- Mg-Rh-Pd-Au compound Mg4RhPd2Au (R-3m), -2% uniaxial strain along [0001]: GGA-PBEsol (remark: without LO-TO splitting) top zone-centre optical mode 317 1/cm
- rubidium palladium cadmium chloride Rb2PdCd2Cl8 (C2/m): r²SCAN+D3(BJ)-ATM (remark: doubtful) average electron effective mass 2.99 m₀
- Cr-Mo-Ni compound CrMoNi8 (P4/m): LAK density of states N(E) averaged over approximately EF ± 0.4 eV 1.149 states/eV per atom
- Hf-Nb compound HfNb2 (Cmmm): MS1 density of states N(E) averaged over approximately EF ± 0.2 eV 1.360 states/eV per atom
- Sn2Pb4SiO8 (I-4m2): r²SCAN+rVV10 formation energy from the elements -1.67 eV per atom
- Ru4RhAg (P-6m2): GGA-PBEsol c33 444.6 GPa, c44 75.38 GPa, direction-averaged Drude plasma frequency 6.529 eV, basal-plane Drude plasma energy ħω_p 7.252 eV, Drude plasma frequency for light polarized along c 4.766 eV, orientationally averaged ρλ figure of merit 6.394 10⁻¹⁶ Ω m²
- SrPtP2 (P2/m): HSE mean atomic volume 21.7 Å^3/atom
- Mg4PdGa (I422): HSE mean atomic volume 19.4 Å^3/atom